Calculated properties

AgAu₅In₆Sn₃ (P1), neutral gold-on-indium antisite (AuIn) (site 5 of 6), cell size N_atoms = 30 by DFT-r2SCAN → largest shift of a host atom 0.177 Å
Cu₂RuSc₈ (P-1), neutral scandium vacancy (VSc) (next to 1 Cu and 1 Ru), cell size N_atoms = 33 by DFT (LDA) (remark: doubtful: a label or description may not fit the structure that was computed) → density of states within about 0.4 eV of the Fermi level 0.985 states/eV per atom
AlMo₆Ti₂ (C2/m), (100) facet, 12.1 Å thin film by EAM (force field) → surface energy 2.66 J/m2
Au₅Cu₃ (P4/mmm) by r2SCAN+SOC (remark: doubtful: it includes the strain energy of another functional's geometry) → formation energy -0.06 eV/atom
C₆Hf₄NbTi (P3m1), vanadium substitutional on hafnium (site 1 of 4), 1/16 substitution by r2SCAN+SOC → density of states within about 0.4 eV of the Fermi level 0.206 states/eV per atom
AlF₆NaTl₂ (Fm-3m) by vdW-DF3-opt2 (remark: doubtful: it includes the strain energy of another functional's geometry) → formation energy -2.84 eV/atom
B₂C₂Sr (I4/mcm), (100) facet, 10.8 Å thin film by DFT-HSE06 → mean distance to the nearest neighbour 1.739 Å, distance between the film's outermost nuclei 9.724 Å, shortest distance between two atoms 1.415 Å
BaGe₂NiRu (I-4m2) by r2SCAN+rVV10 → volume 20.4 Å³/atom